{"formula": "CuF (copper(I) fluoride)", "sg": "P6₃mc", "xc": "SevenNet-l3i5 (machine-learned potential)", "volume per atom [A^3/atom]": 11.8}